Simulation summary

crystal  space group  functional  electrons per atom (filled shells, Sc 3d)  band centre from the Fermi level (filled shells, Sc 3d) [eV]  electrons per atom (filled shells, Ti 3d)  band centre from the Fermi level (filled shells, Ti 3d) [eV]  electrons per atom (filled shells, Rh 4d)  band centre from the Fermi level (filled shells, Rh 4d) [eV]
ScTiRhIr  F-43m  r2SCAN  1.9  -3.34  2.7  -2.93  8.4  -3.30